DFT results

HSE06 ΔSCF on r²SCAN+rVV10 geometries gives a C atom (in C4H10AlO; bonded to H, O and 2 C) of the adsorbed product of the step O-H* + AlMe2(OiPr) → O-AlMe(OiPr)* + CH4 on (101) surface of α-cristobalite SiO2 with a single-silanol density of 4.9 nm⁻² (coverage 0.61 per nm²) (remark: its lab check passed, but had no case like this; the product may have lower forms) a core-level C 1s binding energy (from the vacuum level of the adsorbate-free surface, calibrated to one measured line) of 291.77 eV.

PBEsol ΔSCF on r²SCAN+rVV10 geometries gives a C atom (in C6H17HfN2; bonded to 3 H and N; one of 2 alike) of the adsorbed product of the step O-Hf(NEtMe)3* → O-HfH(NEtMe)2* + MeN=CHMe (earlier: Hf(NEtMe)4 binds at O-H and loses NEtMe as HNEtMe) on hydroxylated m-HfO2(-111) with terminal and bridging OH coverages of 2.3 and 2.3 nm⁻² (coverage 0.76 per nm²) (remark: its lab check passed, but had no case like this; the product may have lower forms) a core-level C 1s binding energy (from the vacuum level of the adsorbate-free surface, calibrated to one measured line) of 290.50 eV.

RPBE ΔSCF on r²SCAN+rVV10 geometries gives a C atom (bonded to 3 C and Ru; one of 3 alike) of intact adsorbed (2,4-dimethylpentadienyl)(ethylcyclopentadienyl)ruthenium on bare Ru(0001) (coverage 0.99 per nm²) (remark: its lab check passed, but had no case like this; partly dissociated, with a bond stretched by over 18%) a core-level C 1s binding energy (from the Fermi level, calibrated to one measured line) of 284.79 eV.

r²SCAN ΔSCF on r²SCAN+rVV10 geometries gives a C atom (in C7H6O; bonded to 3 C) of reacted benzaldehyde (inserted into a surface Si-Si bond) on Si(100)-(2×1) with the dangling bond of every dimer atom saturated by one Cl (coverage 0.85 per nm²) (remark: its lab check passed, but had no case like this; other products may be lower) a core-level C 1s binding energy (from the vacuum level of the adsorbate-free surface, calibrated to one measured line) of 289.65 eV.